Calculated properties

DFT (LDA) gives a neutral missing indium atom (v(In)) (site 2 of 2) in ordered In0.6Ga0.4P (space group C2) (periodic cell with 30 atoms) (remark: doubtful: the moment doesn't fit the electron count, so bands are partly filled on this k-mesh) a calculated largest eigenvalue gap in the neighborhood of the Fermi level of 0.629 eV and a calculated energy gap between occupied and unoccupied states of 0.000 eV. HLE17 predicts that the (010) surface of In2PAs (space group Pmc21) (7.3 Å film) has an electron affinity of 4.81 eV. DFT-r2SCAN predicts that a phosphorus atom occupying an arsenic lattice site (P(As)) in VMn2As (space group Fm-3m) (1 out of 8) has an a of 5.660 Å, an average distance from the dopant site to its 8 nearest neighbors of 2.411 Å and a change in cell volume per atom of -0.924 %. DFT-r2SCAN predicts that a (10-10)-oriented surface of Y3NiIn2Ga3 (space group P-62m) (12.3 Å thick layer) has a workfunction of 3.55 eV. SevenNet-0 (machine-learned potential) predicts that IrCo7 (space group R-3m) has a G_H of 72.18 GPa, a Hill Young's modulus E_H of 196.1 GPa, an elastic stiffness constant C11 of 384.2 GPa, an elastic stiffness constant C12 of 205.3 GPa, an elastic stiffness constant C13 of 140.4 GPa and an elastic stiffness constant C33 of 348.2 GPa. HISS predicts that the (001) surface of Gd2Te3 (space group Pnma) (11.6 Å film) (remark: doubtful: it includes the strain energy of another functional's geometry) has a surface formation energy of 0.71 J m-2. DFT-r2SCAN gives a (10-10)-oriented film of CoNiGe (approximately 11 Å thick, indexed in the unit cell of the ordered structure) a magnetic moment per atom of 0.47 Bohr magnetons per atom. vdW-DF2 predicts that BeCd2ZnS4 (space group R3m) has a conduction-band effective mass of 0.18 m0. mBEEF predicts that RhCoNiAl (space group I-4m2) has a DOS near E_F (about ±0.4 eV) of 0.695 states/eV per atom, a DOS spin polarization near E_F of -48.14 % and a maximum local spin moment of 1.831 Bohr magnetons. DFT-r2SCAN predicts that a (010)-oriented surface of GaAlSSe2 (space group Cc) (23.0 Å thick layer) has an electron affinity of 3.72 eV. SevenNet-l3i5 (machine-learned potential) gives Ca2Pd4InSn (space group P-3m1) (remark: without LO-TO splitting) a highest-frequency Γ mode without LO–TO splitting of 180 cm-1. DFT-PBEsol gives Al4ZrTi2O12 (space group R-3) an atomic volume of 9.8 Å³/atom. DFT-r2SCAN predicts that MgAlGaHfO6 (space group R3) has an atomic volume of 10.1 Å³/atom. DFT-HSE06 gives a silicon atom occupying a boron lattice site (Si(B)) in BaBF5 (space group Pmn21) (1 out of 4) an a of 5.028 Å, a unit-cell parameter b of 8.816 Å, a unit-cell parameter c of 4.555 Å, an average distance from the dopant site to its 4 nearest neighbors of 1.666 Å and a change in cell volume per atom of 3.400 %. DFT-r2SCAN predicts that a (100)-oriented surface of Ca2ZnN2 (space group I4/mmm) (7.1 Å thick layer) has a workfunction of 2.54 eV. DFT-r2SCAN predicts that a (11-20)-oriented surface of Pb3Sn2Se5 (space group R-3m) (8.5 Å thick layer) has an average nearest-neighbor distance ⟨d_NN⟩ of 2.797 Å, a slab thickness d between the centres of the outermost atoms of 6.742 Å and a shortest interatomic distance of 2.743 Å.